First-principles data

Compound	Space group	Case	Theory	Remark	Result
trigonal AsGa₃P₂	P3m1	neutral Ga vacancy (VGa) (next to 4 P), vs. pure elements, 24 atoms/cell	PET-OMat-S (machine-learned potential)	-	ΔE_f 3.98 eV
monoclinic BiCl₄Li	C2/m	-	HSE06@PBE	-	calculated direct band gap 4.031 eV
monoclinic Al₆As₃NP₂	Cm	-	r²SCAN	-	heat of formation -0.66 eV per atom
SiS2	P21/c	sheet, 1 layer	PBE+D3	-	ionization potential 6.51 eV
monoclinic Bi₃SbSe₃Te₃	Pm	-	LDA	-	calculated bandgap energy 0.29 eV
rhombohedral chromic fluoride	R3̄c	S replacing F (SF), 1 in every 24 substituted	PBE	-	lattice parameter a 5.096 Å; unit-cell parameter c 13.44 Å; avg. dopant–NN distance (2 neighbors) 2.163 Å; relative change in mean atomic volume 3.035 %
ZnSn2O5	Cmcm	(001) surface, 5.1 Å film	PBEsol	doubtful: the gap is so narrow that the bands may be crossed or inverted	calculated bandgap energy 0.09 eV
Co4HfZrSi4	P4/mmm	-	PBEsol	-	heat of formation -0.87 eV per atom
Cl₄MnNi	-	In replacing Mn (InMn) in a sheet, 25% In substitution	PBE	-	ionization potential 5.13 eV
Ta3C2N	R32	-	PBEsol	-	heat of formation -0.64 eV per atom
Li3AlGa2O6	C2/m	-	PBEsol	-	mass density 4.848 g/cm³; avg. NN distance r_NN 1.884 Å; lattice parameter a 8.618 Å; b 4.131 Å; unit-cell parameter c 5.608 Å; β angle of the conventional unit cell 103.6 deg
SnPtSSe3	P3m1	neutral Pt-on-Se antisite (site 3 of 3), 24-atom cell, from the pure elements	LDA	doubtful: it includes the strain energy of another functional's geometry	ΔE_f 1.06 eV